compound & system & theory & remark & result \\
\hline
am-HfO$_{2}$ with a surface OH concentration of 6.7 per nm² & C atom (bonded to 3 H and C; one of 2 alike) of intact adsorbed acetone, coverage 0.84 × 10¹⁴ cm⁻² & PBEsol ΔSCF on r2SCAN+rVV10 geometries & not checked against measurements; one small patch, and a learned potential made the glass; a bond of the surface opens & core-level C 1s binding-energy shift (relative to C bonded to 3 H and C in gaseous acetone) -1.93 eV \\
SiO$_{2}$/4H-SiC stack with (0001) and (000-1) interfaces & C atom (bonded to 4 Si at 1.79 to 1.86 Å; 2.7 Å from the defect's centre; 1.6 Å into the 4H-SiC from the interface at the Si face (0001) of 4H-SiC) at interstitial H (charge 0; spin moment 1 μB; 0.6 Å into the amorphous SiO2 from the interface at the Si face (0001) of 4H-SiC) in a stack & PBEsol ΔSCF on HSE06 geometries & atoms' shifts narrowly missed their lab check; one small model of the interface; the mean of any spin-split line & C 1s XPS peak shift toward higher binding energy relative to the mean line inside defect-free 4H-SiC -0.65 eV \\
Si & C interstitial (C$_{i}$), charge 0, atom: C with 3 Si at 1.73 to 1.81 Å, part of the defect & PBEsol ΔSCF on r2SCAN geometries & such values missed their lab check; one k-point can split like atoms by about 0.3 eV; r2SCAN's shift here is over 100% off that measured for like bonds & C 1s binding energy minus that of carbon substituting for silicon in charge state 0 -2.27 eV \\
amorphous SiO2 with 4.1 OH per nm² & C atom (in a molecule with no bond to the surface; bonded to 2 H, C and Ga; one of 3 alike) of intact adsorbed GaEt3, coverage 0.69 per nm² & r2SCAN ΔSCF on r2SCAN+rVV10 geometries & not checked against measurements; one small patch, and a learned potential made the glass; the surface is metastable, as it has a lower form & core-level C 1s binding-energy shift (relative to C bonded to 2 H, C and Ga in gaseous GaEt3) -1.29 eV; initial-state part of the C 1s shift (relative to C bonded to 2 H, C and Ga in gaseous GaEt3) -0.59 eV; final-state (screening) part of the C 1s shift (relative to C bonded to 2 H, C and Ga in gaseous GaEt3) -0.70 eV \\
bare Mo(110) & C atom (in CH3Al; bonded to 3 H and Al) of the adsorbed product of the step AlMe2* → AlMe* + Me* (earlier: AlMe3 monomer dissociates at its bond to Me), coverage 0.89 per nm² & r2SCAN ΔSCF on r2SCAN+rVV10 geometries & not checked against measurements; the product may have lower forms; a charge-transfer final state, so the main line may lie higher & C 1s core-level shift (CLS) referenced to C coordinated by 3 H and Al in the free AlMe3 molecule, aligned to the vacuum level by adding the adsorbate-free surface's work function -1.28 eV; final-state (screening) part of the C 1s shift (relative to C bonded to 3 H and Al in gaseous AlMe3, after adding the adsorbate-free surface's work function) -2.11 eV \\
Ir(111)-(2×2) with 0.25 ML of O in fcc sites & C atom (in C2H5O; bonded to 2 H, O and C) of reacted Si(OEt)4 (split into C6H15O3Si (on Ir and O) and C2H5O (on Ir)), coverage 0.98 × 10¹⁴ cm⁻² & RPBE ΔSCF on r2SCAN+rVV10 geometries & not checked against measurements; other products may be lower & core-level C 1s binding-energy shift (relative to C bonded to 2 H, O and C in gaseous Si(OEt)4, after adding the adsorbate-free surface's work function) -1.66 eV \\
clean Ru(0001) & C atom (in C6H5S; bonded to H and 2 C, and to Ru of the surface; C-C 1.44 Å, C-surface Ru 2.18 Å; one of 2 alike) of reacted PhSH (split into C6H5S (on Ru) and H (on Ru)), coverage 0.99 × 10¹⁴ cm⁻² & r2SCAN ΔSCF on r2SCAN+rVV10 geometries & not checked against measurements; other products may be lower & core-level C 1s binding-energy shift (relative to C bonded to H and 2 C in gaseous PhSH, 1.39 and 1.39 Å from its heavy neighbours, after adding the adsorbate-free surface's work function) -1.13 eV; initial-state part of the C 1s shift (relative to C bonded to H and 2 C in gaseous PhSH, 1.39 and 1.39 Å from its heavy neighbours, after adding the adsorbate-free surface's work function) 1.59 eV; final-state (screening) part of the C 1s shift (relative to C bonded to H and 2 C in gaseous PhSH, 1.39 and 1.39 Å from its heavy neighbours, after adding the adsorbate-free surface's work function) -2.72 eV \\
bare Al(111) & C atom (in CO; bonded to O, and to Al of the surface) of the adsorbed product of the step Mo(CO)6 → Mo(CO)5* + CO*, coverage 0.91 per nm² & RPBE ΔSCF on r2SCAN+rVV10 geometries & not checked against measurements; the product may have lower forms & chemical shift ΔE$_{b}$ of the C 1s photoelectron line after adding the work function of the surface without adsorbates, taking C attached to O and Mo in gas-phase Mo hexacarbonyl as zero -3.46 eV \\